Calculations on copper hydride (CuH) (P6₃mc, hexagonal) with HSE06 yield a calculated band-gap energy of 1.57 eV.

Calculations on Ni₈Zr (I4/mmm, tetragonal) with PBEsol+DMFT yield a calculated band-gap energy of 0.00 eV.

Calculations on Zr₂Mg₃ (R3̄m, rhombohedral) with HSE12s yield a calculated band-gap energy of 0.00 eV.

Calculations on RuY₃Ba (001) (Pmma, orthorhombic) (6.6-Å-thick slab) with BLYP yield a calculated band-gap energy of 0.00 eV.